According to rev-vdW-DF2, SiH2I2 on TiN(111) with the next N layer replaced by a full layer of O (not dissociated, surface concentration 1.08E14 cm-2) (remark: not checked against measurements; an idealized termination) has an adsorption energy, defined as E(adsorbate/surface) − E(surface) − E(free adsorbate) of -0.41 eV.

At the DD-PBE0 level, interstitial oxygen in amorphous indium gallium zinc oxide (In:Ga:Zn = 1:1:2) (at a site where it rests at charge 0 as a peroxide ion, with O bonded to In at 2.17 Å, Zn at 2.25 Å, In at 2.31 Å, and O bonded to Zn at 1.95 Å, In at 2.12 Å) (remark: a learned potential made the glass; not checked against measurements, and a related check on crystals missed; one site in one model) shows a (0/−2) defect level below the bottom of the conduction band of 1.63 eV and a (0/−2) defect level above the top of the valence band of 1.83 eV.

At the transition-state theory on rev-vdW-DF2//r2SCAN+rVV10 level, the etch step SOCl2(g) → Cl (on 1 Hf) + SOCl (on 1 Hf and 1 O) (SOCl2 breaking its S-Cl bond) on bare amorphous HfO2 (1.19 nm² cell) (remark: not checked against measurements; one patch of a glass that a learned potential made) shows a log10 of the rate per vacant site in s⁻¹ for barrier crossing from the gas phase, 1 Torr and 600 °C of 4.4, a log10 of the first-order rate constant in s⁻¹ for reaction of the adsorbed reactant at 25 °C of 5.8, a log10 of the first-order rate constant in s⁻¹ for reaction of the adsorbed reactant at 250 °C of 8.4 and a log10 of the first-order rate constant in s⁻¹ for reaction of the adsorbed reactant at 600 °C of 9.9.

According to a mean-field microkinetic model on r2SCAN+rVV10//rev-vdW-DF2 (worse than guessing on published processes), ruthenium thermal ALD on the Ru(0001) surface by alternating RuOF4 and N2H4 pulses (doses: 10 Pa for 2 s then 100 Pa for 10 s, with 5 s purges) (remark: this model missed its lab check; no growth of Ru; that may be false, as this functional puts deposition too far uphill; a gap in growth may be false, as a full layer can jam in the model) has a net areal density of Ru atoms added per cycle at 300 °C of 0.033 atoms/nm².

According to r2SCAN+rVV10//rev-vdW-DF2, Al–Br scission in adsorbed Al(CH3CH(CH2)CH3)3Br yielding surface-bound Al(CH3CH(CH2)CH3)3 and Br fragments on Al/Sc-terminated Al3Sc(111) (remark: the same calculation in rev-vdW-DF2 missed its lab check; only an estimate, as no saddle converged) has an Ea from the adsorbed reactant of 0.35 eV.

At the rev-vdW-DF2 level, atomic H adsorbed on Mo(110) precovered with 3.6 Br per nm² (1.12 nm² cell) (remark: this method missed its lab check on clean surfaces) shows a ΔEf (vs. H2(g)) of -0.67 eV and a change in adsorption energy relative to the clean surface (positive = weaker binding) of 0.03 eV.

At the DFT-PBEsol level, the band of the rock of CH3 bonded to N (mixed with the antisymmetric deformation of CH3 bonded to N; the highest in wavenumber of 3 such; 3 modes per cell) at the reacting site after the step O-H* + Hf(NMe2)4 → O-Hf(NMe2)3* + HNMe2 on germanium (100)-(2×1) surface with one OH group and one hydrogen atom per dimer and the groups lined up on one side of the row (cell area 1.3 nm²) (remark: not checked against measurements; the product may have lower forms) shows a per-cell infrared absorption intensity for light polarized normal to the surface of 16 km/mol.

According to r2SCAN+rVV10, atomic N adsorbed on clean Ni(111) (adsorbate loading of 1.20 per nm²) (remark: this method missed its lab check) has an adsorption energy, defined as E(adsorbate/surface) − E(surface) − E(free adsorbate) of -5.01 eV and an adsorption energy relative to ½ N2 of -0.21 eV.

According to B2GP-PLYP-D3(BJ)//ωB97X-D3(BJ), gaseous TiCl(OH)⁻ (doublet, anion of: chloro(hydroxo)titanium) (remark: spin-contaminated) has an electronic spin-state splitting E_quartet − E_doublet of 0.27 eV.

According to r2SCAN+rVV10, the reaction Mo(NtBu)2(NMe2)* + H2 → MoH(NtBu)2* + HNMe2 on amorphous SiO2 with 4.1 OH per nm², carrying the product of O-H* + Mo(NtBu)2(NMe2)2 → O-Mo(NtBu)2(NMe2)* + HNMe2 (1.45 nm² cell) (remark: one patch of a glass that a learned potential made; the slab has a lower form) has a H–N separation at the saddle point for the bond that forms of 1.46 angstrom, a Mo–H separation at the saddle point for the bond that forms of 1.89 angstrom, a transition-state distance of the cleaved H-H bond of 0.97 angstrom, a Mo–N separation at the saddle point for the bond that breaks of 2.13 angstrom, a lower limit on the imaginary-mode wavenumber at the TS of 1146 1/cm and a ZPE correction to the transition-state energy, relative to the separated reactants of 0.11 eV.

According to r2SCAN+SOC + Boltzmann transport with a constant mean free path, LaPdSn (P-62m) (r2SCAN structure) (remark: not checked against measurements) has a transverse ordinary magnetoresistance Δρ/ρ0 (three-axis mean, B × mean free path = 100 T·nm) of 0.96 %, a transverse ordinary magnetoresistance Δρ/ρ0 (three-axis mean, B × mean free path = 1000 T·nm) of 56 %, an orbital Δρ∥/ρ0 averaged over three axes at Bℓ = 100 T·nm of 0.096 % and an orbital Δρ∥/ρ0 averaged over three axes at Bℓ = 1000 T·nm of 1.9 %.

According to transition-state theory on optB88-vdW//r2SCAN+rVV10, the reaction Hf(NO3)4 → HfN4O12* (with its ring open) at a full inhibitor layer of butanethiol (bound by BuSH → C4H9* + S* + ½ H2; 2.7 per nm²), less one molecule per cell, on W(110) (clean surface) (in-plane cell area 1.48 nm², pressure of the gas 10 Pa) (remark: not checked against measurements; a higher saddle may lie on the way; an upper limit; with estimated vibrations) has a log₁₀ of the net reaction rate per surface site (s⁻¹) at 150 °C, side reactions ignored of 4.1, a log₁₀ of the net reaction rate per surface site (s⁻¹) at 250 °C, side reactions ignored of 4.0 and a log₁₀ of the net reaction rate per surface site (s⁻¹) at 350 °C, side reactions ignored of 4.0.

According to PBE0-D3(BJ)//ωB97X-D3(BJ), the reaction GeH2Cl(g) + e⁻ → GeHCl⁺(g) + H(g) + 2e⁻ (remark: not checked against measurements) has a minimum energy thermochemically required for the reaction at 0 K of 11.20 eV.

According to r2SCAN (VASP), substitutional C on the P sublattice at an anti-phase boundary on (110) in cubic GaP (gallium monophosphide) (F-43m) (after a lateral shift from the ideal structure, charge state -1) (remark: not checked against measurements; the reference site may not be converged) has a ΔE_seg (site adjacent to the fault plane, nearest position, negative = segregation favored) of -0.051 eV and an E_seg at the most stable site near the fault, negative for binding of -0.079 eV.

At the HISS level, a C dangling bond (backed by three Si, a C adatom over a second-layer C) with added F near the interface of SiO2 on the polar faces of 4H-SiC (0.4 Å into the amorphous SiO2 from interface 1, the Si face, (0001), of 4H-SiC against SiO2) (remark: one site in one model; shallow levels aren't counted; a lower structure may be missing) shows a stable charge state q for all Fermi levels in the 4H-SiC gap of 0.00 e.

According to DFT (LDA), layered hexagonal GaN doped with 4.17 cat% B, held flat (in-plane lattice fixed to that of wurtzite (0001) at -1% biaxial strain, one Ga46B2N48 special quasirandom structure) (remark: not checked against measurements) has a lattice constant a of 3.095 angstrom and a unit-cell dimension along the c axis of 5.220 angstrom.